Simulation summary

GGA-PBEsol run on α-Ga finished: density of states within about 0.4 eV of the Fermi energy = 0.228 states/eV per atom, directionally averaged bare plasma frequency = 6.346 eV, bulk resistivity × MFP, directional mean = 15.01 10⁻¹⁶ Ω m²
GGA-PBEsol run on Fe2NiSn (space group Ama2) finished: density of states at the Fermi level = 0.779 states/eV per atom, spin polarisation near the Fermi level = -27.90 %, maximum local spin moment = 2.491 μB
GGA-PBEsol run on InGaAlN3 (space group Cm) finished: polycrystalline transverse sound velocity = 3.934 km s⁻¹, elastic-constant Debye temperature T_D = 566.0 K
rev-vdW-DF2 run on W3MoSe5Te3 (space group P3m1), -1.5% biaxial strain in the (0001) plane finished: lattice parameter a = 3.342 Å, cell parameter along the c axis = 27.17 Å, ρ = 9.004 g cm⁻³, avg. NN distance r_NN = 2.605 Å, minimum first-shell distance around Te = 2.716 Å, maximum distance from Te to its first-shell neighbors = 2.725 Å